Calculated properties

the reaction TiBr4* + AlH2* → AlH2Br* + TiBr3* on the Al-terminated Al3Ti(110) surface was studied in rev-vdW-DF2, where its d_TS(Ti-Br), breaking bond equals 3.54 Å, its bromine-aluminum distance in the activated complex (bond being formed) equals 2.48 Å, its imaginary frequency of the transition state (magnitude, rigid slab) equals 35 cm⁻¹, its net Bader charge of the adsorbate at the transition state equals -1.91 e and its ΔZPE‡ (forward) equals -0.01 eV.
Within r2SCAN, an In atom (with a share of the trapped electrons; neighbours O at 2.17, 2.22, 2.35 and 2.37 Å; nearest metal Ga at 2.65 Å; 4.55 Å from the defect) at interstitial H (charge -1; as a hydroxyl; nearest metals Ga at 2.3 Å, Zn at 2.3 Å, In at 2.6 Å, Ga at 2.8 Å and Ga at 3.0 Å) in non-crystalline In–Ga–Zn oxide with [In]:[Ga]:[Zn] = 1:2:1 (remark: such values missed their lab check, which had only other elements; a learned potential made the glass; it may ionize in a larger cell; metals trap two of the electrons, and in HSE06 such forms are almost never as stable as charge +1) is found to have a ¹¹⁵In quadrupolar coupling constant C_Q of -371 MHz and an electric field gradient asymmetry parameter of 0.26.